Calculated properties

[BEEF-vdW, on RPBE's structures] (10-10) BiSnRh2 surface (P-6m2): adsorption energy ΔE_H calculated with the BEEF-vdW functional = -0.42 eV, OOH adsorption energy (BEEF-vdW) = 3.18 eV, hydrogen adsorption energy minus OOH adsorption energy calculated with the BEEF-vdW functional = -3.61 eV
[r2SCAN] PbCu2O2 (C2/c), (021) surface: γ_surf = 0.6 J m⁻²
[r2SCAN] (110) Os2Ta3 surface (Cmm2): γ_surf = 3.1 J m⁻²
[r2SCAN+U] Mg2Fe2ZrTi(PO4)6 (R3), (11-26) surface (remark: perhaps lowered by a distortion): γ_surf = 0.8 J m⁻²
[r2SCAN+U+rVV10] tetragonal spinel manganomanganic oxide: density ρ = 4.85 g/cc, ΔE vs. competing phases = -50 meV atom⁻¹ [expt.: density = 4.84 g/cm³ (hausmannite (alpha))]
[r2SCAN+rVV10] MgIn2S4 (magnesium thioindate) (P4122): density ρ = 4.12 g/cc, ΔE vs. competing phases = -6 meV atom⁻¹, E_coh per atom = 3.81 eV/atom [expt.: MgIn2S4 (spinel, Fd-3m): density = 4.132 g/cm³ (X-ray density)]
[r2SCAN+U] FeTi2O10P2 (P21/c) (remark: the magnetic order is undecided): maximum on-site magnetic moment = 3.49 μ_B, magnetic polarization J = 0.27 T, lowest energy among non-FM spin configurations, referenced to FM = 0.0 meV per magnetic atom
[r2SCAN] TaScGe (P4/nmm): modulus of rigidity = 53 GPa, Young's modulus E = 139 GPa
[HSE06] Al11Sc12SbN24 (Pm): calculated bandgap energy = 2.0 eV
[r2SCAN+rVV10] spinel magnesium orthogermanate: density ρ = 4.41 g/cc, ΔE vs. competing phases = -21 meV atom⁻¹, E_coh per atom = 5.35 eV/atom [expt.: density = 4.38 g/cm³ (spinel)]
[r2SCAN] Li2Ba3In5 (P4/mbm), (110) surface (remark: on (110), N next to Ba, H to Ba and In): r²SCAN barrier height ΔE‡ for dissociating adsorbed NH3 = 1.12 eV, ΔE‡_diss from NH3(g) (r²SCAN) = 0.34 eV, r2SCAN final-state (FS) energy of NH3 split into neighbouring adsorbates = -0.72 eV, r²SCAN transition state energy for dissociative chemisorption of NH3 = 0.341 eV
[HSE06] SiTe8S7O32 (P1): magnetic moment = 0.0 Bohr magnetons per atom
[r2SCAN+rVV10] Mo7MnS16 (Amm2) (remark: the magnetic order is undecided): magnetic moment = 0.0 Bohr magnetons per atom
[HSE06] MgHg3S4 (I-42m): calculated bandgap energy = 1.4 eV
[r2SCAN] CdZn2O3 (Cmc21): magnetic moment = 0.0 Bohr magnetons per atom
[r2SCAN] Ga2TeSe2 (I41md): magnetic moment = 0.0 Bohr magnetons per atom
[r2SCAN+rVV10] LuAsSe (Pnma): volume = 21 Å^3/atom
[r2SCAN] ordered Mg0.875Zn0.125SbF5 (P1): modulus of rigidity = 28 GPa, Young's modulus E = 71 GPa
[r2SCAN+rVV10] AlKSb4 (Pnma): magnetic moment = 0.0 Bohr magnetons per atom
[the study of a defect (r2SCAN+rVV10, against HSE06's band edges)] Te2SeO7 (Pmn21), In on Te's site: ΔE_f of the defect at midgap under optimal growth conditions for its formation = 0.69 eV
[r2SCAN+rVV10] BiSc2O (P4/nmm): crystal elongation from the Wulff construction = 1, equilibrium morphology flatness = 1.336, dominant facet family's share of the equilibrium crystal shape (ECS) area = 32 %, ⟨γ⟩_Wulff = 0.95 J m⁻², 5 nm particle formation energy = -1.906 eV/atom, equilibrium morphology sphericity = 0.91
[r2SCAN] Ca2SrO3 (Immm): E_form = -3.1 eV/atom
[HSE06] Ca8Sn15SiO40 (Cm): magnetic moment = 0.0 Bohr magnetons per atom
[an optimally tuned hybrid (PBE-based)] kesterite SnZnAg2Te4: short-range HFX fraction α_SR (tuned) = 31.1 %, WF spread Ω for the orbital used to tune the hybrid = 3.18 Å²